DFT results

Task: estimate the B2GP-PLYP-D3(BJ)//ωB97X-D3(BJ) result for cleavage of the Mo(OH)–F bond in gas-phase MoF(OH) (remark: not checked against measurements).
Answer: 0 K bond dissociation energy 5.43 eV

Q: What does HSE06 on r²SCAN geometries give for an O atom (bonded to 1 In and 2 Ga; 2.70 Å from the defect) at an O vacancy (charge 0; the missing O was bonded to 2 In and 2 Ga; nearest metals In at 1.9 Å, Ga at 2.2 Å, In at 2.3 Å, Ga at 2.4 Å and In at 2.9 Å) in amorphous mixed oxide of indium, gallium and zinc in the atomic proportions 3:2:1 (remark: such values missed their lab check; a learned potential made the glass; the sign means little, as η is near 1)?
A: The C_Q(¹⁷O) is 5.02 MHz.

Q: What does r²SCAN+rVV10//rev-vdW-DF2 give for Hacac* on Mo(111) (Hacac: acetylacetone (enol)) (remark: the same calculation in rev-vdW-DF2 missed its lab check on binding energies)?
A: The harmonic Gibbs free energy of adsorption at 10 Pa and 200 °C is -1.46 eV, the harmonic Gibbs free energy of adsorption at 10 Pa and 300 °C is -1.15 eV and the harmonic Gibbs free energy of adsorption at 10 Pa and 400 °C is -0.85 eV.

Q: What does B3LYP-D4/C-PCM give for the first transition state in the aqueous cleavage of the Ge-Cl bond of Ge(OH)3-Cl by HF (3 further explicit waters, etchant at 1 mol/L, associative path; at this point: Ge-F forms and H transfer)?
A: The distance between the central Ge and the leaving Cl is 2.213 angstrom, the magnitude of the imaginary vibrational frequency is 159 cm^-1, the length of the forming Ge–F bond is 2.326 angstrom and the bond angle between the attacking and departing groups is 172 deg.

Task: estimate the harmonic transition-state theory on rev-vdW-DF2 result for the reaction CH3C(CH2)CH2* → tmm* + H* on N-terminated ε-TaN(10-11) (tmm: trimethylenemethane) (remark: this method missed its lab check on barriers).
Answer: log10 of the forward rate coefficient in s⁻¹ at 200 °C 7.3, log10 of the forward rate coefficient in s⁻¹ at 300 °C 8.3, log10 of the forward rate coefficient in s⁻¹ at 400 °C 9.1 and log10 of the reverse rate coefficient in s⁻¹ per surface site at 300 °C, for unit coverages of the reacting species 0.6

Task: estimate the scalar-relativistic Hartree-Fock result for a neutral He atom interacting with a neutral Tc atom in vacuum (lowest electronic state found, relative to the separate atoms) (remark: not checked against measurements).
Answer: interaction potential at an internuclear distance of 0.3 Å 780.8 eV, interaction potential at an internuclear distance of 0.35 Å 553.7 eV, interaction potential at an internuclear distance of 0.4 Å 397.3 eV, interaction potential at an internuclear distance of 0.45 Å 288.5 eV, interaction potential at an internuclear distance of 0.5 Å 212.4 eV and interaction potential at an internuclear distance of 0.6 Å 120.5 eV

Q: What does r²SCAN+rVV10 give for a surface O atom (bonded to 2 H and Hf; donating an H bond to F; 0.4 Å above the adsorbate-free surface's top heavy atom) beside intact adsorbed MoF6 on amorphous HfO2 with 6.7 OH groups/nm² (coverage 0.84 per nm²) (remark: one small patch, and a learned potential made the glass; partly dissociated, with a bond stretched by over 18%; a bond of the surface opens)?
A: The shortest O–H bond is 0.96 angstrom, the distance from O to its farthest bonded H neighbor is 0.99 angstrom, the bonded O–Hf distance is 2.24 angstrom and the H···acceptor distance of the hydrogen bond donated to F is 1.55 angstrom.

Task: estimate the r²SCAN+rVV10 result for antipolar orthorhombic (Pbca) Hf0.5Zr0.5O2 with Al on 6.25% of the cation sites and Ta on 6.25% of the cation sites (stress-free, one quasi-random Hf14Zr14Al2Ta2O64 cell).
Answer: effective coordination number around Ta 6.7, average length of bonds to Ta 2.045 angstrom, effective coordination number around O 3.4 and average length of bonds to O 2.118 angstrom

Q: What does HSE06 on r²SCAN geometries give for a Zn atom (bonded to 4 O; 2.47 Å from the defect) at interstitial H (charge +1; as a hydroxyl; nearest metals Zn at 2.3 Å, Zn at 2.5 Å, Zn at 2.5 Å, In at 2.6 Å and In at 2.7 Å) in amorphous In-Ga-Zn oxide (In:Ga:Zn = 3:1:2) (remark: such values missed their lab check; a learned potential made the glass)?
A: The ⁶⁷Zn quadrupole coupling constant (C_Q) is 25.4 MHz.

Task: estimate the optB88-vdW//rev-vdW-DF2 result for atomic Mo adsorbed on Mo/Si-terminated tetragonal MoSi2(110) (remark: the same calculation in rev-vdW-DF2 missed its lab check).
Answer: formation energy referenced to solid Mo 1.80 eV

Q: What does r²SCAN-D4//ωB97X-D3(BJ) give for gaseous IrF⁺ (quartet, cation of: iridium monofluoride) (remark: the doublet is spin-contaminated, so the true gap may differ much)?
A: The electronic energy difference E(doublet) − E(quartet) is 0.41 eV.

Q: What does RPBE//rev-vdW-DF2 give for splitting of Ti(NH2)Cl3* into TiCl3* + NH2* on the mixed nitrogen/titanium-terminated TiN(100) surface?
A: The transition-state energy relative to the adsorbed reactant is 1.66 eV.

Task: estimate the rev-vdW-DF2 result for one platinum atom on an unsupported 1H-phase NbS2 monolayer with one sulfur vacancy on the upper side (where it lands from below) (remark: the same calculation in r2SCAN+rVV10 missed its lab check).
Answer: out-of-plane position relative to the sheet center plane -1.94 angstrom

Task: estimate the r²SCAN ΔSCF on r²SCAN+rVV10 geometries result for a surface Ir atom (bonded to 9 Ir, and to Cl of the adsorbate; level with the adsorbate-free surface's top heavy atom; one of 6 alike) beside reacted Cl2 (split into 2 × Cl (on Ir)) on bare Ir(111) surface (coverage 0.98 per nm²) (remark: other products may be lower).
Answer: binding energy of the Ir 4f7/2 photoemission line (zero at the Fermi level, calibrated using one measured line) 60.46 eV, Ir 4f7/2 binding energy shift relative to the substrate peak -0.35 eV, initial-state component of the Ir 4f7/2 binding energy shift with respect to the substrate line -0.35 eV and final-state component of the Ir 4f7/2 CLS (referenced to the substrate line) 0.00 eV

Task: estimate the DFT (r2SCAN) result for a Zn atom (bonded to 4 O; 2.64 Å from the defect) at interstitial H (charge -1; as a hydroxyl; nearest metals Ga at 2.5 Å, Zn at 2.6 Å, Zn at 2.6 Å, In at 2.6 Å and Zn at 2.7 Å) in amorphous In-Ga-Zn oxide (In:Ga:Zn = 1:1:4) (remark: not checked against measurements; a learned potential made the glass; it may ionize in a larger cell; metals trap two of the electrons, and in HSE06 such forms are almost never as stable as charge +1; without the cell's charged background, about 0.2 eV higher per unit of positive charge; with the core hole its sign may differ).
Answer: initial-state zinc 1s core-electron binding energy minus its mean value in the film without defects 0.38 eV and defect-induced initial-state shift in the Zn 1s binding energy of the same atom -0.10 eV

Q: What does a collision-limit estimate on ωB97M-V//PBE0-D3(BJ) give for the gas-phase reaction TaCl4(OSiMe3) → TaCl4 + OSiMe3 (remark: not checked against measurements)?
A: The log10 of the upper-bound first-order rate constant (s⁻¹) in the high-pressure limit at 200 °C is -30.9, the log10 of the upper-bound first-order rate constant (s⁻¹) in the high-pressure limit at 300 °C is -22.1 and the log10 of the upper-bound first-order rate constant (s⁻¹) in the high-pressure limit at 400 °C is -15.9.

Q: What does LAK + Boltzmann transport with a constant mean free path give for NbPS (Immm, No. 71) (r2SCAN structure, axes a < b < c) (remark: not checked against measurements)?
A: The Δρ⊥/ρ0 (orbital, averaged over three axes, Bλ = 100 T·nm) is 1.2 %, the Δρ⊥/ρ0 (orbital, averaged over three axes, Bλ = 1000 T·nm) is 43 %, the orbital magnetoresistance with field parallel to current (average of three axes, B times mean free path = 100 T nm) is 0.37 % and the orbital magnetoresistance with field parallel to current (average of three axes, B times mean free path = 1000 T nm) is 9.7 %.

Q: What does RPBE//rev-vdW-DF2 give for the surface dissociation step CoH(PF3)4* + * → Co(PF3)4* + H* on Co/Si-terminated CoSi(100) (remark: this method puts whole depositions too far uphill)?
A: The ΔE of reaction with adsorbates at infinite separation is 0.02 eV.

Task: estimate the ωB97M-V//ωB97X-D3(BJ) result for the gas-phase dissociative ionization e⁻ + Ti(OiPr)3 → Ti(OiPr)2⁺ + OiPr + 2 e⁻ (remark: not checked against measurements).
Answer: thermodynamic threshold (T = 0 K) 10.81 eV

Q: What does PBEsol ΔSCF on HSE06 geometries give for an O atom (bonded to 2 Si at 1.61 to 1.62 Å with an angle of 153°; 2.5 Å from the defect's centre; 4.9 Å into the amorphous SiO2 from the interface) at an O vacancy (charge 0; 5.5 Å into the amorphous SiO2 from the interface) in a stack of SiO2 on (110)-oriented Si0.75Ge0.25 strained to match the silicon lattice (remark: atoms' shifts narrowly missed their lab check; one small model of the interface)?
A: The defect-induced shift in the O 1s binding energy of the same atom is -0.12 eV, the O 1s binding-energy shift excluding final-state screening, vs. the same atom with no defect is 0.14 eV and the contribution of final-state screening to the oxygen 1s XPS shift compared with the same atom without the defect is -0.26 eV.

Q: What does DLPNO-CCSD(T)/CBS//B3LYP-D4 plus ωB97M-V/SMD solvation with no outer waters give for SO4²⁻ coordination to aqueous [Ag(H2O)5]⁺ forming [Ag(SO4)(H2O)3]⁻ with loss of 2 H2O (ligand, in any protonation state: sulfate) (remark: the same calculation in ωB97M-V/SMD missed its lab check; the method's mean absolute error on like measurements is 9.5 log units; a structure keeps a stray imaginary mode)?
A: The log stability constant (log₁₀ K) at 25 °C is 7.5.

Task: estimate the DFT (r2SCAN) result for an O atom (bonded to 2 In and 1 Ga; 2.89 Å from the defect) at an O vacancy holding one H (charge +1; as H on metal; the missing O was bonded to 2 In and 1 Ga; nearest metals Ga at 1.7 Å, In at 2.1 Å, In at 2.8 Å, Ga at 3.1 Å and Ga at 3.2 Å) in indium gallium oxide (amorphous, 1 In per 1 Ga) (remark: such values missed their lab check; a learned potential made the glass).
Answer: C_Q(¹⁷O) 5.36 MHz and η (EFG) 0.05

Q: What does LAK give for O interstitial in an amorphous Al2O3 stack between TiN(001) electrodes with 5.2 nm⁻² excess O (1.7 Å from the electrode's outer plane at interface 1, 8.6×10¹³ per cm²) (remark: one site in one model; the defect moves or rebonds away from this site; includes another atom's leaving its site)?
A: The electron transfer to the electrode from the defect (QTAIM/Bader), number of electrons is -1.55 and the charge state of the O atom by Bader charge partitioning is -1.32 e.

Task: estimate the r²SCAN+SOC + Boltzmann transport result for rock-salt LuS (Fm-3m) (remark: the same calculation in r2SCAN missed its lab check; the phonons aren't converged; the mean free path is too short for Boltzmann transport to be reliable).
Answer: EMFP at 295 K (ρλ product / phonon-limited resistivity) 3.42 nm and current-weighted electron mean free path at 295 K 3.50 nm

Q: What does optB88-vdW//rev-vdW-DF2 give for CoF3 (R-3c, No. 167) (remark: not checked against measurements; open d shells are described poorly without a U)?
A: The E_form is -1.95 eV per atom.
As measured, CoF3 (trigonal, R-3c) has a formation enthalpy of -779 kJ/mol.

Task: estimate the RPBE at r²SCAN's lattice result for a nearest-neighbor F_O–H_i pair in monoclinic ZrO2 (P21/c, No. 14) (charge 0, at a 3-fold site of O, C1 symmetry, local vibrational mode: the 2nd highest of 3).
Answer: harmonic wavenumber for a supercell of 72 lattice sites with single-k-point sampling 1302 cm^-1

Task: estimate the DFT (r2SCAN) result for the polar o-phase of Hf0.5Zr0.5O2 (Pca2₁) ((001) film at +2% biaxial strain, one quasi-random Hf16Zr16O64 cell, lowest unconstrained path found for polarization reversal in 32 formula units) (remark: not checked against measurements; the path passes a structure below both polar states; its saddle is one of uniform reversal).
Answer: ΔEsw (switching barrier) 12.5 meV per formula unit

Q: What does DFT (r2SCAN) give for an O atom (bonded to 1 Ga and 3 Zn at 1.85 to 2.05 Å) in melt-quenched amorphous InGaZnO4 (quench rate 3 K/ps) (defect-free, quenched sample 1) (remark: such values missed their lab check; a learned potential made the glass)?
A: The C_Q(¹⁷O) is 2.21 MHz and the η (EFG) is 0.26.

Task: estimate the transition-state theory on optB88-vdW//r²SCAN+rVV10 result for bis(ethylcyclopentadienyl)ruthenium adsorbed on a full inhibitor layer of aniline (bound by aniline + OH* → C6H6N* + H2O; 4.5 per nm²) on amorphous Al2O3 with 7.2 OH/nm² (1.11 nm² cell) (remark: not checked against measurements; one patch of a glass that a learned potential made; the slab has a lower form; with estimated vibrations).
Answer: Arrhenius activation energy Ea,des for desorption of the intact molecule, T = 250 °C 0.77 eV, lg(k_des/s⁻¹), molecular desorption, T = 150 °C 9.1, lg(k_des/s⁻¹), molecular desorption, T = 250 °C 10.9 and lg(k_des/s⁻¹), molecular desorption, T = 350 °C 12.0

Task: estimate the r²SCAN+rVV10 result for one Cd atom on defect-free freestanding single-layer 1H-MoSe2 (at the transition state for passing through).
Answer: sheet deformation energy 6.07 eV

Task: estimate the HSE06 on r²SCAN geometries result for an In atom (neighbours O at 2.02, 2.13, 2.17, 2.26 and 2.31 Å; H at 1.92 Å; nearest metal Ga at 3.10 Å; 1.92 Å from the defect) at an O vacancy holding one H (charge +1; as H on metal; the missing O was bonded to 3 In and 1 Zn; nearest metals In at 2.1 Å, In at 2.3 Å, Zn at 2.3 Å, In at 2.4 Å and Zn at 3.2 Å) in amorphous In-Ga-Zn oxide (In:Ga:Zn = 4:2:3) (remark: such values missed their lab check, which had only other elements; a learned potential made the glass).
Answer: ¹¹⁵In nuclear quadrupole coupling constant (C_Q) 247 MHz and η (EFG) 0.77

Q: What does rev-vdW-DF2 give for SiH2Cl2 on a ScSi(010) surface terminated by both Sc and Si atoms (indexed with c < a < b) (remark: this method missed its lab check on binding energies; some starts fell apart, so it may be short-lived)?
A: The harmonic Gibbs free energy of adsorption at 10 Pa and 200 °C is -1.16 eV, the harmonic Gibbs free energy of adsorption at 10 Pa and 300 °C is -0.92 eV and the harmonic Gibbs free energy of adsorption at 10 Pa and 400 °C is -0.69 eV.